DFT results

According to r2SCAN meta-GGA, S GB diffusion in fcc Ir (along the Σ7 (321)[-111] symmetric tilt GB) (remark: this method missed its lab check) has an E_seg relative to the most stable bulk Ir site (negative = bound) of -2.03 eV.